Calculated properties

crystal, symmetry, method, result, expt.
CrNb4S8, P6_3/mmc, r2SCAN, mean CLTE (100 K) 4.0 ×10⁻⁶ K⁻¹; mean CLTE (200 K) 7.6 ×10⁻⁶ K⁻¹; mean CLTE (300 K) 8.9 ×10⁻⁶ K⁻¹; mean CLTE (400 K) 9.5 ×10⁻⁶ K⁻¹; mean CLTE (500 K) 9.8 ×10⁻⁶ K⁻¹; mean CLTE (700 K) 10.1 ×10⁻⁶ K⁻¹, -
Ca5P8, C2/m, r2SCAN, mean CLTE (1000 K) 13.3 ×10⁻⁶ K⁻¹, -
β-MnNi, -, r2SCAN, mean CLTE (100 K) 5.0 ×10⁻⁶ K⁻¹; mean CLTE (200 K) 8.4 ×10⁻⁶ K⁻¹; mean CLTE (300 K) 9.3 ×10⁻⁶ K⁻¹; mean CLTE (400 K) 9.6 ×10⁻⁶ K⁻¹; mean CLTE (500 K) 9.7 ×10⁻⁶ K⁻¹; mean CLTE (700 K) 9.8 ×10⁻⁶ K⁻¹, -
orthorhombic ruthenium ditelluride, -, r2SCAN, mean CLTE (1000 K) 8.0 ×10⁻⁶ K⁻¹; mean CLTE (1300 K) 8.0 ×10⁻⁶ K⁻¹, -
kesterite Cu2ZnGeS4, I-4, r2SCAN, mean CLTE (100 K) 4.6 ×10⁻⁶ K⁻¹; mean CLTE (200 K) 8.6 ×10⁻⁶ K⁻¹; mean CLTE (300 K) 10.0 ×10⁻⁶ K⁻¹; mean CLTE (400 K) 10.6 ×10⁻⁶ K⁻¹; mean CLTE (500 K) 10.9 ×10⁻⁶ K⁻¹; mean CLTE (700 K) 11.2 ×10⁻⁶ K⁻¹, -
Gd2TiO5, Pnma, r2SCAN, mean CLTE (1000 K) 8.9 ×10⁻⁶ K⁻¹; mean CLTE (1300 K) 9.0 ×10⁻⁶ K⁻¹, -
Heusler SmAg2In, -, r2SCAN, mean CLTE (100 K) 15.4 ×10⁻⁶ K⁻¹; mean CLTE (200 K) 17.2 ×10⁻⁶ K⁻¹; mean CLTE (300 K) 17.6 ×10⁻⁶ K⁻¹; mean CLTE (400 K) 17.7 ×10⁻⁶ K⁻¹; mean CLTE (500 K) 17.8 ×10⁻⁶ K⁻¹; mean CLTE (700 K) 17.9 ×10⁻⁶ K⁻¹, -
monoclinic Dy2O3, C2/m, r2SCAN, mean CLTE (1000 K) 9.4 ×10⁻⁶ K⁻¹; mean CLTE (1300 K) 9.4 ×10⁻⁶ K⁻¹, -
CaSc2O4, Pnma, r2SCAN, mean CLTE (100 K) 4.0 ×10⁻⁶ K⁻¹; mean CLTE (200 K) 8.2 ×10⁻⁶ K⁻¹; mean CLTE (300 K) 10.1 ×10⁻⁶ K⁻¹; mean CLTE (400 K) 10.9 ×10⁻⁶ K⁻¹; mean CLTE (500 K) 11.4 ×10⁻⁶ K⁻¹; mean CLTE (700 K) 11.8 ×10⁻⁶ K⁻¹, -
Ni2Zn3Si, Fd-3m, r2SCAN, mean CLTE (1000 K) 15.2 ×10⁻⁶ K⁻¹, -
Cu3AsS4, I-42m, r2SCAN, mean CLTE (100 K) 5.8 ×10⁻⁶ K⁻¹; mean CLTE (200 K) 10.9 ×10⁻⁶ K⁻¹; mean CLTE (300 K) 12.6 ×10⁻⁶ K⁻¹; mean CLTE (400 K) 13.3 ×10⁻⁶ K⁻¹; mean CLTE (500 K) 13.7 ×10⁻⁶ K⁻¹; mean CLTE (700 K) 14.2 ×10⁻⁶ K⁻¹, Cu3AsS4 (phase not stated): linear thermal expansion coefficient = 3.2 10⁻⁶/K (300 K)
In2S3, I41/amd, r2SCAN, mean CLTE (1000 K) 10.2 ×10⁻⁶ K⁻¹; mean CLTE (1300 K) 10.2 ×10⁻⁶ K⁻¹, -
LaSi3N5, P2_12_12_1, r2SCAN, mean CLTE (1000 K) 6.0 ×10⁻⁶ K⁻¹; mean CLTE (1300 K) 6.1 ×10⁻⁶ K⁻¹, -
AgCu2SbS4, I-42m, r2SCAN, mean CLTE (1000 K) 12.0 ×10⁻⁶ K⁻¹; mean CLTE (1300 K) 12.1 ×10⁻⁶ K⁻¹, -
BaTi6O13 (barium hexatitanate), P-1, r2SCAN, mean CLTE (1000 K) 10.8 ×10⁻⁶ K⁻¹; mean CLTE (1300 K) 10.9 ×10⁻⁶ K⁻¹, -
Sc3InN2, P6_3/mmc, r2SCAN, mean CLTE (1000 K) 10.0 ×10⁻⁶ K⁻¹; mean CLTE (1300 K) 10.1 ×10⁻⁶ K⁻¹, -
Zr5Sn3B, P6_3/mcm, r2SCAN, mean CLTE (100 K) 5.5 ×10⁻⁶ K⁻¹; mean CLTE (200 K) 7.5 ×10⁻⁶ K⁻¹; mean CLTE (300 K) 8.0 ×10⁻⁶ K⁻¹; mean CLTE (400 K) 8.2 ×10⁻⁶ K⁻¹; mean CLTE (500 K) 8.3 ×10⁻⁶ K⁻¹; mean CLTE (700 K) 8.4 ×10⁻⁶ K⁻¹, -
antifluorite dimagnesium stannide, Fm-3m, r2SCAN, mean CLTE (100 K) 9.8 ×10⁻⁶ K⁻¹; mean CLTE (200 K) 14.4 ×10⁻⁶ K⁻¹; mean CLTE (300 K) 15.6 ×10⁻⁶ K⁻¹; mean CLTE (400 K) 16.1 ×10⁻⁶ K⁻¹; mean CLTE (500 K) 16.3 ×10⁻⁶ K⁻¹; mean CLTE (700 K) 16.6 ×10⁻⁶ K⁻¹, linear thermal expansion coefficient = 16 10⁻⁶/K (300 K)
TiTaO4, I4_1md, r2SCAN+U, mean CLTE (200 K) 2.2 ×10⁻⁶ K⁻¹; mean CLTE (300 K) 3.4 ×10⁻⁶ K⁻¹; mean CLTE (400 K) 4.0 ×10⁻⁶ K⁻¹; mean CLTE (500 K) 4.3 ×10⁻⁶ K⁻¹; mean CLTE (700 K) 4.7 ×10⁻⁶ K⁻¹; mean CLTE (1000 K) 4.9 ×10⁻⁶ K⁻¹, -
Sc2SeS2, Immm, r2SCAN, mean CLTE (100 K) 5.1 ×10⁻⁶ K⁻¹; mean CLTE (200 K) 8.6 ×10⁻⁶ K⁻¹; mean CLTE (300 K) 9.6 ×10⁻⁶ K⁻¹; mean CLTE (400 K) 10.1 ×10⁻⁶ K⁻¹; mean CLTE (500 K) 10.3 ×10⁻⁶ K⁻¹; mean CLTE (700 K) 10.5 ×10⁻⁶ K⁻¹, -
In3AlN4, Cm, r2SCAN, mean CLTE (200 K) 2.5 ×10⁻⁶ K⁻¹; mean CLTE (300 K) 4.0 ×10⁻⁶ K⁻¹; mean CLTE (400 K) 4.8 ×10⁻⁶ K⁻¹; mean CLTE (500 K) 5.2 ×10⁻⁶ K⁻¹; mean CLTE (700 K) 5.7 ×10⁻⁶ K⁻¹; mean CLTE (1000 K) 5.9 ×10⁻⁶ K⁻¹, -
GeS2 (germanium disulphide), I-42d, r2SCAN, mean CLTE (100 K) 7.7 ×10⁻⁶ K⁻¹; mean CLTE (200 K) 10.4 ×10⁻⁶ K⁻¹; mean CLTE (300 K) 11.5 ×10⁻⁶ K⁻¹; mean CLTE (400 K) 11.9 ×10⁻⁶ K⁻¹; mean CLTE (500 K) 12.2 ×10⁻⁶ K⁻¹; mean CLTE (700 K) 12.4 ×10⁻⁶ K⁻¹, "GeS2 (amorphous): linear thermal expansion coefficient = 12 10⁻⁶/K (300 to 500 K, glass, below Tg)"
AgCd2GaS4, Pmn21, r2SCAN, mean CLTE (1000 K) 7.7 ×10⁻⁶ K⁻¹; mean CLTE (1300 K) 7.7 ×10⁻⁶ K⁻¹, -
MgZn7Se8, F-43m, r2SCAN, mean CLTE (100 K) 3.8 ×10⁻⁶ K⁻¹; mean CLTE (200 K) 6.9 ×10⁻⁶ K⁻¹; mean CLTE (300 K) 7.8 ×10⁻⁶ K⁻¹; mean CLTE (400 K) 8.1 ×10⁻⁶ K⁻¹; mean CLTE (500 K) 8.2 ×10⁻⁶ K⁻¹; mean CLTE (700 K) 8.4 ×10⁻⁶ K⁻¹, -